Computed values

Formula & Space group & System & Theory & Remark & Result \\
\hline
the reaction CH3CH(CH3)OH* → CH3C(CH3)OH* + H* on Mo(110) precovered with 2.3 (Cp) per nm² & - & 1.75 nm² cell & harmonic transition-state theory on r²SCAN+rVV10//rev-vdW-DF2 & the same calculation in rev-vdW-DF2 missed its lab check on clean surfaces' barriers; any barrier to entering the layer is left out; may be too fast, as any rise to the separated fragments isn't counted & log10 of the reaction probability per collision from the gas (300 °C, if the layer doesn't block it) -4.4 \\
the aqueous cleavage of the Si-Si bond of Si(SiH3)(OH)2-SiH3 (a cluster model of silicon) by OH⁻ & - & 2 further explicit waters, etchant at 1 mol/L, associative path & B3LYP-D4/C-PCM & this method missed its lab check & Gibbs energy rise at 25 °C (between the two points that set ωB97M-V's barrier) 58.8 kJ/mol \\
TiSi2 & Cmcm & V on Si's site, the lowest of the inequivalent sites & PBEsol on r²SCAN geometries & not checked against measurements & solution energy (against bulk V and bulk Si) 0.84 eV \\
hydroxylated monoclinic ZrO₂(1̄11) with 4.5 bridging OH per nm² & - & ordered monolayer of the silanetriol C8H20O3Si (O-H* + R-Si(OH)3 → O-Si(OH)2R* + H2O, R = octyl) & rev-vdW-DF2 & not checked against measurements; the silanes aren't cross-linked; a small difference, which magnifies errors; at one density or more, includes a rearrangement of the surface; at one density or more, protons moved, so the layer isn't quite the equation's product & reaction energy per added molecule (on going from 2.25 to 4.51 per nm², negative if favourable) -1.2 eV \\
elementary step Rh(CH₂CHCH₂)₃* → Rh(CH₂CHCH₂)₂* + CH₂CHCH₂* on Rh(111) at an I precoverage of 3.8 nm⁻² & - & 1.57 nm² cell & optB88-vdW//rev-vdW-DF2 & the same calculation in rev-vdW-DF2 missed its lab check on clean surfaces' barriers; only an estimate, as no saddle converged & activation barrier from the adsorbed reactant 0.18 eV; reverse activation barrier from the separately adsorbed products 2.04 eV \\
bare w-ZnO(101̄0) & - & Mo atom (in ClMoO2; bonded to 2 O and Cl, and to 2 O of the surface) of reacted MoO2Cl2 (split into ClMoO2 (on O and Zn) and Cl (on Zn)), coverage 0.75 per nm² & r²SCAN ΔSCF on r²SCAN+rVV10 geometries & its lab check passed, but had no case like this; its calibration, in a metal, may not carry over; other products may be lower; less sure, as electrons probably drifted into a level that the hole pulls down; functionals disagree widely; less sure for a transition metal in a compound & core-level Mo 3d5/2 binding energy (from the vacuum level of the adsorbate-free surface, calibrated to one measured line) 237.18 eV \\
zinc-blende SiGe & - & nearest-neighbor V_Si–B_Si pair, an ordered alloy, net spin 1 μB at charge 0 and 2 μB at charge -1 & DFT-r2SCAN & the spin is unsure; such energies were too low in their lab check & vertical emission energy if radiative (electron capture at charge 0) 0.48 eV; vertical photoionization energy (electron release from charge -1) 0.57 eV; vertical emission energy if radiative (hole capture at charge -1) 0.20 eV; vertical photoionization energy (hole release from charge 0) 0.30 eV \\
Ni(CO)₂ on Al-terminated Ni₂Al₃(101̄1) & - & - & optB88-vdW//rev-vdW-DF2 & the same calculation in rev-vdW-DF2 missed its lab check & formation energy (against Ni(s), CH4(g), H2O(g) and H2(g)) 1.64 eV \\
amorphous gallium zinc oxide with an atomic Ga:Zn ratio of 1:5 & - & O atom (bonded to 1 Ga and 2 Zn; to 1 Ga and 3 Zn without the defect; 2.52 Å from the defect) at an O vacancy holding two H (charge 0; as two H on metals; the missing O was bonded to 1 Ga and 3 Zn; nearest metals Zn at 1.6 Å, Ga at 2.0 Å, Zn at 2.2 Å, Zn at 2.3 Å and Ga at 3.3 Å) & DFT-r2SCAN & such values missed their lab check; a learned potential made the glass & quadrupole coupling C_Q of ¹⁷O 4.96 MHz; field-gradient asymmetry η 0.53 \\
hydroxylated alpha-Al₂O₃ (0001) carrying 15.3 × 10¹⁴ bridging OH/cm² & - & band of the O-H stretch of hydrogen-bonded OH bonded to two Al (the lower in wavenumber of 2 such; 3 modes per cell) at the reacting site before the step O-SiMe3* + ZnEt2 → O-ZnEt* + SiMe3Et (earlier: SiMe3(NMe2) binds at O-H and loses NMe2 as HNMe2), 1.4 nm² cell & DFT-PBEsol & not checked against measurements; rough, from few k-points & infrared intensity (per cell, summed over both in-plane directions) 2000 km/mol \\
reduced-density amorphous InGaZnO₄ (ρ = 4.75 g cm⁻³) & - & O atom (neighbours Ga at 1.94 Å (which has 4 O), Zn at 2.00 Å (4 O), In at 2.17 Å (5 O), In at 2.25 Å (5 O); 1.8 Å from the defect) at an O vacancy (charge +2; the missing O was bonded to 2 In and 1 Ga; nearest metals Ga at 1.7 Å, In at 2.5 Å, In at 2.7 Å, Zn at 3.1 Å and In at 3.4 Å), 1 eV broadening, energy scale calibrated to ZnO's measured peak & r²SCAN with a full core hole & not checked against measurements; a learned potential made the glass & peak cross-section of the O K-edge absorption (1st of 3 peaks) 1.08 Mb; peak cross-section of the O K-edge absorption (2nd of 3 peaks) 0.86 Mb; peak cross-section of the O K-edge absorption (3rd of 3 peaks) 0.45 Mb \\
2H-MoSe2 & P63/mmc & Pt on Mo's site & DFT-HSE06 & spin-orbit coupling matters here, and is left out; less sure for a partly filled d or f shell; a charge may not be stable & transition level above valence band (-1/-2) 1.25 eV; transition level below conduction band (-1/-2) 0.16 eV \\